DFT results

At the WC level, ZrN (P63/mmc) (-1% biaxial strain in the (0001) plane) (remark: doubtful) shows an average vF of 4.684 10⁵ m/s.